Computed values

| Compound | Space group | Case | Functional | Remark | Result |
|---|---|---|---|---|---|
| substitutional Zr on the Al site at the 180° domain wall lying in the (11-20) plane of wurtzite AlN | - | the armchair inversion boundary, charge +1, one defect per 107 Å² of wall | r2SCAN on r2SCAN+rVV10 geometries | not checked against measurements; uncorrected for its images' field, which can attract the wall | defect–domain-wall binding energy (positive = attractive) 0.028 eV; defect energy offset between the two domains, magnitude 0.000 eV |
| zincblende GeSi | F-43m | native Si interstitial, an ordered alloy, charge 0, C1 symmetry | HSE06 at r2SCAN's lattice | - | ⟨d(Si–Si)⟩ over 3 Si neighbors of the defect Si (64-site cell, single k-point) 2.362 Å |
| (0001)-oriented β-Si3N4 with surface concentrations of 6.0 × 10¹⁴ NH2/cm² and 6.0 × 10¹⁴ NH/cm² | - | Cl atom (in Cl5Si2; bonded to Si; one of 5 alike) of the adsorbed product of the step N-H* + Si2Cl6 → N-Si(SiCl3)Cl2* + HCl (SiCl3 = trichlorosilyl), coverage 0.67 per nm² | HSE06 ΔSCF on r2SCAN+rVV10 geometries | not checked against measurements; the product may have lower forms | Cl 2p3/2 CLS vs. Si-bonded Cl in gas-phase Si2Cl6 -1.73 eV |
| the reaction cyclo[C(CCH2)CHCHCHCH]* → cyclo[C(CCH)CHCHCHCH]* + H* on Al/Ir-terminated IrAl(110) | - | - | rev-vdW-DF2 | this method missed its lab check | Ea from the adsorbed reactant 0.70 eV; TS energy vs. gas-phase reactant -2.37 eV |
| clean (111) surface of copper | - | reaction HfCp(NMe2)3 → Hf(C5H5)(NMe2)2* + NMe2* (HfCp(NMe2)3 = (cyclopentadienyl)tris(dimethylamido)hafnium) at a full inhibitor layer of ethanol (bound by EtOH → C2H5O* + ½ H2; 4.7 per nm²), 1.48 nm² cell | r2SCAN+rVV10 | a surface atom is drawn up, over an unknown barrier; an unconfirmed saddle; includes a rearrangement of the surface; the inhibitors move aside, over an unknown barrier | reacting Hf–N bond distance at the saddle point 3.49 Å; reacting Hf–Cu bond distance at the saddle point 3.50 Å; reacting N–Cu bond distance at the saddle point 2.62 Å |
| aq. reaction producing SiH(NH2)(SiH3)2 + SiH4 from NH3 + SiH(SiH3)3 | - | undissociated molecules at 1 mol/L in pure water, no explicit solvent | PBE0-D3(BJ)/SMD//B3LYP-D4 | checked against only a few measurements | free energy of reaction ΔGr (T = 25 °C) -5.9 kJ mol⁻¹ |
| Ge-doped layered hexagonal Zn0.67Mg0.33O with charge-compensating cation vacancies (Ge on 2.08%, vacancies on 2.08% of cation sites), layers held flat | - | stress-free, one quasi-random Zn30Mg16GeO48 cell | r2SCAN+rVV10 | not checked against measurements | ΔE vs. wurtzite (B4) 22.1 meV per formula unit |
| hydroxylated bixbyite In2O3(111), with 3.4 bridging OH per nm², after adsorbing 0.6 HCl per nm² | - | removal of one surface atom as H2O(g), 1.78 nm² cell | HSE06//r2SCAN+rVV10 | not checked against measurements; a rebuilt layer, which a real surface needn't reach; an upper bound | removal energy at the easiest site found, with any ligands taken from the surface 0.93 eV |
| AlNi | Pm-3m | Ag-on-Al substitution | RPBE on r2SCAN geometries | not checked against measurements | Ag impurity formation energy, referenced to bulk Ag and bulk Al 1.74 eV |
| amorphous indium gallium oxide (In:Ga = 3:1 in atomic ratio) with interstitial hydrogen | - | mean over 3 sites with 1 In + 1 Ga around the hydroxyl's O, Fermi level at the conduction band minimum, against ½H2 | hybrid DFT (HSE06) | a learned potential made the glass; not checked against measurements | energy required to form the defect in charge state +1 -0.99 eV |
| Co(0001) with a single adatom | - | added Co atom (originally bonded to 3 Co) carrying 2 Cl and 1 PMe3, 1.31 nm² cell | r2SCAN+rVV10 | a state may be metastable | Bader charge of the Co atom 0.43 e; net Bader charge of all ligands -1.02 e; outward movement of the Co atom 0.13 Å; shortest cobalt–surface bond length 2.27 Å; number of bonds anchoring the cobalt atom to the surface that remain 3 |
| clean (110) surface of tantalum | - | reaction MoCl5 → MoCl4* + Cl*, 1.23 nm² cell, gas at 10 Pa | transition-state theory on rev-vdW-DF2//r2SCAN+rVV10 | this method missed its lab check on sticking probabilities; a lower, reacted state exists; no saddle was found; the path is probably at a poor site | log10 of the gross forward rate per site in s⁻¹ at 250 °C, not corrected for the reverse reaction 4.1 |
| N at the Σ11 symmetric tilt grain boundary of bcc Mo with boundary plane (113) and tilt axis [1-10] | - | one solute atom per 0.99 nm² | DFT (r2SCAN) | not checked against measurements | energy to move an interstitial solute from bulk Mo to the free surface, solute as found on cleavage (negative if bound) -2.20 eV |
| gas-phase dissociative ionization e⁻ + VO(OMe)3 → VO(OMe)2 + OCH3⁺ (rearranged) + 2 e⁻ | - | - | PBE0-D3(BJ)//ωB97X-D3(BJ) | not checked against measurements | thermochemical threshold at 0 K 10.81 eV |
| clean (10-10)-oriented AlN surface | - | surface Al atom (bonded to 3 N, and to Cl of the adsorbate; level with the adsorbate-free surface's top heavy atom; Al-N 1.84 to 1.91 Å, Al-adsorbate Cl 2.29 Å; one of 2 alike) beside intact adsorbed HfCl4, coverage 1.08 per nm² | r2SCAN on r2SCAN+rVV10 geometries | - | Q_Bader of Al (ground state) 2.40 e; final-state Bader charge of Al, including the core-hole charge 2.62 e |
| amorphous InGaZnO4 with a low mass density of 5.53 g cm⁻³ | - | In atom (bonded to 5 O; 3.66 Å from the defect) at interstitial H (charge -1; as a hydroxyl; nearest metals In at 2.6 Å, Ga at 2.6 Å, Ga at 3.1 Å, In at 3.3 Å and Ga at 3.4 Å) | HSE06 on r2SCAN geometries | such values missed their lab check, which had only other elements; a learned potential made the glass; metals trap two of the electrons, and in HSE06 such forms are almost never as stable as charge +1 | quadrupole coupling constant C_Q of ¹¹⁵In -214 MHz |
| OH-terminated amorphous SiO2 (4.1 OH nm⁻²) | - | reaction C2H5O* + H2O → EtOH + OH* at a full inhibitor layer of ethanol (bound by EtOH + OH* → C2H5O* + H2O; 3.4 per nm²), 1.45 nm² cell | r2SCAN+rVV10 | one patch of a glass that a learned potential made; the slab has a lower form | d_O-Si (new bond, product state) 1.62 Å |
| OH-terminated amorphous Al2O3 (7.2 OH nm⁻²) | - | MoOCl4 adsorbed on a full inhibitor layer of aniline (bound by aniline + OH* → C6H6N* + H2O; 4.5 per nm²), 1.11 nm² cell | transition-state theory on optB88-vdW//r2SCAN+rVV10 | not checked against measurements; one patch of a glass that a learned potential made; the adsorbed precursor is ionized, so this holds only at about one per cell; the slab has a lower form; with estimated vibrations | Arrhenius desorption activation energy of the intact molecule at 400 °C 0.75 eV; log10 of the molecular desorption rate constant in s⁻¹ at 250 °C 9.0; log10 of the molecular desorption rate constant in s⁻¹ at 400 °C 10.7; log10 of the molecular desorption rate constant in s⁻¹ at 550 °C 11.7 |
| gaseous Si(NiPr2) | - | name: (diisopropylamido)silicon | ωB97X-D3(BJ) | - | E_ZPE 5.359 eV |
| h-BN-like AlN with 27.1% Sc substitution on the cation sublattice, layers constrained to be planar | - | clamped to the wurtzite phase's (0001) plane at +1% biaxial strain, one quasi-random Al35Sc13N48 cell | r2SCAN+rVV10 | - | ECN of Al 3.8; average bond distance of Al to its bonded neighbors 1.879 Å; ECN of Sc 4.5; average bond distance of Sc to its bonded neighbors 2.050 Å; ECN of N 3.8; average bond distance of N to its bonded neighbors 1.915 Å |
| m-O2Zr | - | Ir-on-Zr substitution, in its lowest form at each charge | DD-r2SCAN | the spin is unsure; not checked against measurements | ΔV_rel (q = +1, EF = EV) -1.2 Å³; ΔV_rel (q = +1, EF = EC) -0.9 Å³ |
| MoS2 | P63/mmc | cleavage fracture on (0001) planes, 2H polytype, cut between atomic planes 3.10 Å apart, with S outermost on both sides | r2SCAN+rVV10 | - | traction at a rigid opening displacement of 0.15 Å 0.96 GPa; traction at a rigid opening displacement of 0.3 Å 1.50 GPa; traction at a rigid opening displacement of 0.45 Å 1.74 GPa; traction at a rigid opening displacement of 0.6 Å 1.84 GPa; traction at a rigid opening displacement of 0.64 Å 1.85 GPa; traction at a rigid opening displacement of 0.8 Å 1.80 GPa |
| amorphous In-Ga-Zn-O (In:Ga:Zn = 10:1:1) | - | In atom (neighbours O at 2.12, 2.15, 2.16, 2.22, 2.38 and 2.63 Å; nearest metal Ga at 3.00 Å; 2.86 Å from the defect) at an O vacancy (charge +2; the missing O was bonded to 3 In; nearest metals In at 2.4 Å, In at 2.6 Å, In at 2.9 Å, In at 2.9 Å and Zn at 3.2 Å) | HSE06 on r2SCAN geometries | such values missed their lab check, which had only other elements; a learned potential made the glass; the sign means little, as η is near 1 | quadrupole coupling constant C_Q of ¹¹⁵In -205 MHz; electric-field-gradient (EFG) asymmetry η 0.93 |
| Cu atom dissolved interstitially in amorphous LaAlO3 | - | charge +2, mean over cells' lowest sites | DFT (r2SCAN) | this method missed its lab check; a learned potential made the glass | minimum interatomic distance to Cu 1.92 Å |
| oxygen vacancy near the a-Al2O3/a-InGa3Zn2O8 interface | - | 2.6 Å into the amorphous InGa3Zn2O8 from interface 1, at a site bonded to 1 Ga + 2 Zn | HISS | one site in one model; a metastable level in HSE06; the glass itself may hold the carrier; includes a wider rearrangement of the stack; not converged with the cell's size; a lower structure may be missing; the same calculation in HSE06 missed its lab check | +2/+1 trap level above the valence band edge of amorphous InGa3Zn2O8 3.79 eV |
| Si(100)-(2×1), with one Cl on each dimer atom | - | etch step (*Ge)SiCl3 + Cl(g) → *Ge• + SiCl4(g) (Cl• breaking the last Si-Ge back bond, from the Si side; once the site has reacted with 2 Cl2; Ge in place of two of the site's Si neighbours), 1.18 nm² cell | RPBE//r2SCAN+rVV10 | not checked against measurements; includes the strain of a crowded layer; without the halogen atom's spin-orbit coupling | E_ads before reaction (negative = bound) -0.16 eV; E_rxn, isolated reactants to isolated products -5.94 eV; energy of reaction from the isolated reactants to the adsorbed products, without desorption -5.74 eV |
| OH-terminated amorphous Ta2O5 (4.7 OH nm⁻²) | - | HfCl4 adsorbed on a full inhibitor layer of ethanol (bound by EtOH + OH* → C2H5O* + H2O; 4.7 per nm²), less one molecule per cell,, 1.27 nm² cell, gas at 10 Pa | transition-state theory on HSE06-D3(BJ)//r2SCAN+rVV10 | not checked against measurements; one patch of a glass that a learned potential made; the slab has a lower form; with estimated vibrations | log10 of the equilibrium fractional coverage of the molecular (non-dissociated) precursor state at 250 °C, ignoring its reactions -0.2 |
| otherwise H-covered 4H-SiC(000-1) with bilayer steps | - | reaction NH3(g) → NH2* + H* (dissociative adsorption; NH2 goes to the Si atom and H to the C atom) at an atom of a step's edge and a top atom bonded to it (bare Si and bare C), 2.62 nm² cell | r2SCAN+rVV10 | not checked against measurements | E_ads before reaction (negative = bound) -1.45 eV; E_rxn (product vs. separated reactants) -3.32 eV |
| HfF4(100) surface with one added formula unit of HfF4 | - | reaction Hf(acac)3* + F* → HfF(acac)3(g) at the added Hf atom (originally bonded to 6 F), 1.52 nm² cell | HSE06-D3(BJ)//r2SCAN+rVV10 | not checked against measurements; a state may be metastable; crowded by its periodic images | desorption energy of the volatile etch product 3.44 eV |
| AsGa | - | Pt-on-Ga substitution | DFT (r2SCAN) | this charge state isn't settled | shortest Pt–As bond length, q = +1 2.40 Å; platinum displacement from the lattice site in the +1 charge state 0.17 Å; shortest Pt–As bond length, q = -1 2.40 Å; platinum displacement from the lattice site in the -1 charge state 0.05 Å |
| an isolated pair of neutral Na and Cu atoms | - | lowest electronic state found, relative to the separate atoms | scalar-relativistic Hartree-Fock | not checked against measurements | E_int at R = 0.45 Å 855.3 eV; E_int at R = 0.5 Å 627.6 eV; E_int at R = 0.6 Å 358.7 eV; E_int at R = 0.7 Å 218.1 eV; E_int at R = 0.8 Å 135.9 eV; E_int at R = 0.9 Å 83.12 eV |
| amorphous In-Zn mixed oxide with a molar In-to-Zn ratio of 1:1 | - | Zn atom (bonded to 4 O at 1.95 to 2.12 Å), defect-free, quenched sample 1 | DFT (r2SCAN) | such values missed their lab check; a learned potential made the glass; the sign means little, as η is near 1 | nuclear quadrupole coupling constant C_Q of ⁶⁷Zn 19.3 MHz; electric-field-gradient (EFG) asymmetry η 0.98 |